DFT results

Compound  Case  Method  Remark  Core-level Fe 2p3/2 binding-energy shift (relative to Fe bonded to 10 C in gaseous FeCp2) [eV]
(101)-oriented α-cristobalite SiO2 with a single-silanol surface concentration of 4.9 × 10¹⁴ cm⁻²  Fe atom (in FeHS; bonded to S, and to 2 O of the surface) of the adsorbed product of the step O-Fe(C5H5)* + H2S → O-Fe(SH)* + CpH (earlier: FeCp2 binds at O-H and loses Cp as CpH), coverage 0.61 per nm²  HSE06 ΔSCF on r2SCAN+rVV10 geometries  not checked against measurements; the product may have lower forms; less sure, as electrons probably drifted into a level that the hole pulls down; about the mean of a spin-split line; functionals disagree widely; less sure for a transition metal in a compound  2.81